Calculated properties

1. Ca2ZrSe4 [Pbam]: r2SCAN with spin–orbit coupling valence spin splitting 0.00 meV, valence spin splitting coefficient α 0.00 eV Å, conduction spin splitting 0.00 meV, conduction spin splitting coefficient α 0.00 eV Å
2. HfTeS4 [C2/m]: r2SCAN with spin–orbit coupling valence spin splitting 0.00 meV, valence spin splitting coefficient α 0.00 eV Å, conduction spin splitting 0.00 meV, conduction spin splitting coefficient α 0.00 eV Å
3. C10H8Br2Fe [P21, no. 4]: r2SCAN with spin–orbit coupling valence spin splitting 3 meV, conduction spin splitting 8 meV, conduction spin splitting coefficient α 0.07 eV Å
4. C24H40N2O12 [P-1, no. 2]: r2SCAN with spin–orbit coupling valence spin splitting 0.00 meV, valence spin splitting coefficient α 0.00 eV Å, conduction spin splitting 0.00 meV, conduction spin splitting coefficient α 0.00 eV Å
5. AgPSe3F6 [C2/m]: r2SCAN with spin–orbit coupling valence spin splitting 0.00 meV, valence spin splitting coefficient α 0.00 eV Å, conduction spin splitting 0.00 meV, conduction spin splitting coefficient α 0.00 eV Å
6. C14H15FN2O2S [P-1, no. 2]: r2SCAN with spin–orbit coupling valence spin splitting 0.00 meV, valence spin splitting coefficient α 0.00 eV Å, conduction spin splitting 0.00 meV, conduction spin splitting coefficient α 0.00 eV Å
7. SnSi(PO4)2 [C2/m]: r2SCAN with spin–orbit coupling valence spin splitting 0.00 meV, valence spin splitting coefficient α 0.00 eV Å, conduction spin splitting 0.00 meV, conduction spin splitting coefficient α 0.00 eV Å
8. AsSeS [C2/m, no. 12]: r2SCAN with spin–orbit coupling valence spin splitting 0.00 meV, valence spin splitting coefficient α 0.00 eV Å, conduction spin splitting 0.00 meV, conduction spin splitting coefficient α 0.00 eV Å